First-principles data

- HfPtNiZn (space group I-4m2, No. 119), (100) facet, thickness t = 9.9 Å: DFT-r2SCAN surface energy σ 2.0 J/m2